Crystal & Space group & Case & Method & Remark & Result \\
\hline
SiH2CH3 adsorbed on Co/Si-terminated CoSi(100) precovered with 6.8 CH3 per nm² & - & 1.17 nm² cell & optB88-vdW//rev-vdW-DF2 & the same calculation in rev-vdW-DF2 missed its lab check on clean surfaces; the layer rearranges into a higher form than its reference, and a lower one may exist & formation energy (against CH4(g), SiH4(g) and H2(g)) -0.14 eV; change in adsorption energy from the clean surface (positive if weaker) 0.72 eV \\
gas-phase dissociation Zr(NHMe)(NMe2)3 → Zr(NHMe)(NMe2)2 + NMe2 & - & - & PBE0-D3(BJ)//ωB97X-D3(BJ) & not checked against measurements & bond dissociation energy at 0 K 3.59 eV \\
wurtzite aluminium nitride & - & pair made of a Si-for-Al substitution and a vacancy on the N sublattice, charge -3, spin 1/2, about Cs symmetry, nucleus: Al with 3 N at 1.91 to 1.93 Å and 1 Si at 2.35 Å, 2.35 Å from the atom with the most spin & HSE06 & - & quadrupole coupling eQVzz/h of ²⁷Al -6.23 MHz; field-gradient asymmetry η 0.20; net spin on the atom (in its Voronoi cell) 0.029 electrons; net s spin on the atom (in its PAW sphere) -0.003 electrons; net p spin on the atom (in its PAW sphere) -0.002 electrons; net d spin on the atom (in its PAW sphere) 0.005 electrons \\
α-AlF3(01-12) carrying one AlF3 adspecies & - & ligand transfer F* + Al(CH3)3 → CH3* + AlF(CH3)2, which hands CH3 to the added Al atom (originally bonded to 5 F; already with 2 CH3 in place of as many F), 1.92 nm² supercell & HSE06-D3(BJ)//r2SCAN+rVV10 & r2SCAN+rVV10 missed its lab check on barriers; a lower path may exist; other bonds change too; the product has a lower form; the saddle may be that of another motion & overall barrier (largest rise from any state to a later one, desorption included) 3.24 eV \\
a single Mg adatom on Si(100)-(2×1), with one OH and one H on each dimer, and every OH on the same side of the row & - & - & PBEsol & the same calculation in r2SCAN+rVV10 missed its lab check on barriers; the adatom is only metastable, as it can react with the surface & hopping diffusion barrier in the easiest direction 0.434 eV; hopping diffusion barrier in the second easiest direction 0.895 eV \\
amorphous ternary oxide containing gallium and zinc in a mole ratio of 5 to 1 & - & Ga atom (bonded to 4 O; 2.39 Å from the defect) at interstitial H (charge +1; as a hydroxyl; nearest metals Ga at 2.4 Å, Zn at 2.6 Å, Ga at 2.6 Å, Zn at 3.1 Å and Ga at 3.1 Å) & r2SCAN & not checked against measurements; a learned potential made the glass; includes a lasting rearrangement of the glass; without the cell's charged background, about 0.2 eV higher per unit of positive charge; with the core hole its sign may differ & initial-state Ga 1s binding-energy shift (relative to its element's mean in the defect-free film) 0.44 eV; initial-state Ga 1s binding-energy shift (relative to the same atom without the defect) 0.21 eV \\
m-HfO2(001), bare and reconstructed, then with O replaced by 2 F at 0.9 per nm² & - & recoil ejection of Hf from the surface, kick along the outward normal to the Hf atom, which has 5 Hf-O and 1 Hf-F bonds to the surface and lies 1.20 Å below the highest atom, 1.06 nm² cell at 0 K, one trajectory after a recoil of 18.36 eV, the departing fragment being the kicked atoms with any ligands that hung on them, less any that have broken away & r2SCAN molecular dynamics & - & magnetic moment within the departing fragment's atomic spheres (at 115.26 fs) 0.00 μB; magnetic moment within the departing fragment's atomic spheres (at 145.26 fs) 0.00 μB; magnetic moment within the departing fragment's atomic spheres (at 180.13 fs) 0.00 μB; magnetic moment within the departing fragment's atomic spheres (at 219.9 fs) 0.02 μB \\
corundum (aluminium oxide) & - & In-for-Al substitution, most favourable atomic arrangement for each defect charge & HSE06 & not checked against measurements & change in formation energy at a hydrostatic volume change of -1.5% (charge 0) 249 meV; change in formation energy at a hydrostatic volume change of +1.5% (charge 0) -241 meV; change in formation energy at -2% biaxial strain in the (001) plane (charge 0) 595 meV; change in formation energy at +2% biaxial strain in the (001) plane (charge 0) -557 meV; change in formation energy at -1% strain under uniaxial stress along [100] in the most favourable orientation (charge 0) 102 meV; change in formation energy at +1% strain under uniaxial stress along [100] in the most favourable orientation (charge 0) -100 meV \\
amorphous 1:3:6 indium-gallium-zinc oxide & - & O atom (bonded to 1 Ga and 3 Zn; 2.93 Å from the defect) at an O vacancy with one H 3.7 Å away (charge -1; as H on metal; the missing O was bonded to 1 Ga and 3 Zn; the metals nearest to the vacant site are Ga at 1.3 Å, Ga at 1.7 Å, Zn at 2.3 Å, Zn at 3.3 Å and Zn at 3.4 Å) & LAK on r2SCAN geometries & such values missed their lab check; a learned potential made the glass; metals trap two of the electrons, and in HSE06 such forms are almost never as stable as charge +1 & quadrupole coupling C_Q of ¹⁷O -2.44 MHz \\
bond scission in SiCl2F* yielding SiCl2* + F* on Si-terminated HfSi(210) (axes chosen so that b < c < a) & - & - & RPBE//rev-vdW-DF2 & - & activation barrier from the adsorbed reactant 0.49 eV \\
near-interface V_O–H defect in the o-Hf0.5Zr0.5O2(100)/a-SiO2 stack & - & 1.8 Å from interface 2, on the orthorhombic Hf0.5Zr0.5O2 side & r2SCAN & one site in one model; the passivant doesn't stay bonded at the defect; its depth differs with its charge; not checked against measurements & binding energy (positive if bound) relative to a free H atom (charge +2 before and after) 2.37 eV; binding energy (positive if bound) relative to a free H atom (Fermi level at the VBM of orthorhombic Hf0.5Zr0.5O2) 5.18 eV; binding energy (positive if bound) relative to a free H atom (Fermi level at mid-gap of orthorhombic Hf0.5Zr0.5O2) 2.95 eV \\
Ru2Al3 & No. 139 & vacancy-assisted Y migration, substituting for Al, as a complex with a vacant Al site & r2SCAN & - & Bader charge of Y (in the lowest state) 1.42 e; magnetic moment of Y (in the lowest state) 0 μB; relaxation volume (in the lowest state) 5.4 Å³; shortest Y-Ru distance (in the lowest state) 2.63 Å; shortest Y-Al distance (in the lowest state) 2.76 Å \\
IrF adsorbed on Si-terminated IrSi(011) (axes b < a < c) precovered with 10.2 F per nm² & - & 1.57 nm² cell & r2SCAN+rVV10//rev-vdW-DF2 & the same calculation in rev-vdW-DF2 missed its lab check on clean surfaces; the surface itself rearranges; the layer rearranges into a lower form than its reference; the search may have missed a lower arrangement of the layer; may include a further rebuilding of the surface & formation energy (against Ir(s), HF(g) and H2(g)) 2.40 eV; change in adsorption energy from the clean surface (positive if weaker) 1.72 eV \\
Ge diffusion along the Σ7 (21-30)[0001] symmetric tilt grain boundary in hcp Ru & - & - & RPBE & the same calculation in r2SCAN missed its lab check & migration barrier of the pair of substitutional Ge and a vacancy on Ru sites (along [0001]) 2.03 eV; migration barrier of the pair of substitutional Ge and a vacancy on Ru sites (along [4-510]) 2.46 eV; migration barrier of the Ge interstitial or interstitialcy (along [0001]) 0.92 eV \\
Sb impurity at the bcc-Mo Σ11(332)[1-10] STGB & - & Γ = 1/0.93 atoms/nm² & PBEsol & only its sign in r2SCAN was checked against measurements & Rice-Wang change in the work of separation per solute atom (negative if embrittling) (solute left where the cleavage finds it) -1.60 eV \\
single adatom of Mo on Al(111) with one quarter of its top-layer sites taken by Ag & - & - & r2SCAN+rVV10 & the adatom is metastable, as it's lower once it enters or rearranges the surface; functionals disagree on its spin; the added element's arrangement is assumed & energy change on exchange with a surface atom -2.979 eV \\
solid Os(C5Me5)(C6H9O) (C6H9O has SMILES C=C(C)C=C(C)[O-]) & - & molecular crystal in P212121, 4 formula units in the primitive cell, hypothetical structure modelled on the Ru analogue & rev-vdW-DF2 & - & mean Os-O bond length 2.182 Å; mean Os-C bond length 2.195 Å; shortest intermolecular O-H contact 2.39 Å; shortest intermolecular H-H contact 2.16 Å; shortest intermolecular C-H contact 2.80 Å \\
amorphous ternary oxide containing indium and gallium in a mole ratio of 1 to 2 & - & O atom (bonded to 3 In at 2.02 to 2.12 Å), no defects, quench #3 & r2SCAN & such values missed their lab check; a learned potential made the glass & quadrupole coupling C_Q of ¹⁷O 5.74 MHz; field-gradient asymmetry η 0.46 \\
Mo2C (molybdenum hemicarbide) & No. 60 & isotypic with ζ-Fe2N, a < c < b, shear on (100) toward [001], fully relaxed except for the applied shear & r2SCAN & - & true shear stress (at 17.5% shear strain) 20.9 GPa; true shear stress (at 19.2% shear strain) 20.8 GPa; true shear stress (at 21% shear strain) 20.1 GPa \\
interstitial O at the asymmetric 35.4° grain boundary (1 -4 1)/(-11 -4 5) (Σ27) in fcc Ir & - & site ranked 3 of 123 from the most stable by a learned potential, 1.06 solute atoms per nm² & PBEsol & not checked against measurements; the solute changed the boundary's structure & segregation energy from its most stable site in bulk Ir (negative if bound) -2.51 eV \\
anatase titania & - & pair made of a Mg-for-Ti substitution and a N-for-O substitution, charge 0, spin 1/2, about Cs symmetry, nucleus: Ti with 5 O at 1.85 to 2.11 Å and 1 N at 1.95 Å, 1.95 Å from the atom with the most spin & r2SCAN on HSE06 geometries & - & quadrupole coupling eQVzz/h of ⁴⁷Ti 26.5 MHz; net spin on the atom (in its Voronoi cell) -0.023 electrons \\
shorted capacitor of tetragonal (P4mm) PbZr0.5Ti0.5O3 (001) between Ru(0001) electrodes & - & 11 cation planes thick, ending in PbO, ordered alloy, hcp Ru strained to fit the film, single domain, at the interface that the polarization points toward & r2SCAN+rVV10 & not checked against measurements; an interface reacted & areal density of contacts from the film's Pb to the electrode's Ru 15.7 per nm²; shortest length of contacts from the film's Pb to the electrode's Ru 2.78 Å; mean length of contacts from the film's Pb to the electrode's Ru 3.03 Å \\
rearranged form of amorphous InGaZnO4 with OH, then modified (added HF: 3.4 per nm²) & - & recoil ejection of Zn from the surface, kick along the outward normal to the Zn atom, which has 3 Zn-O and 1 Zn-F bonds to the surface and lies 1.29 Å below the highest atom, 1.16 nm² cell at 0 K & PBEsol on r2SCAN geometries & not checked against measurements; a learned potential made the glass & frozen-atom removal energy (to take neutral Zn far away with every atom frozen) 8.43 eV \\
TaP (tantalum monophosphide) & No. 109 & free-standing (112) slab, 3.04 nm thick,, 28-atomic-layer slab, asymmetrically terminated, topmost layer Ta & RPBE on rescaled r2SCAN geometries & functionals differ widely on its moments & density of states at the Fermi level 0.250 states/(eV atom) \\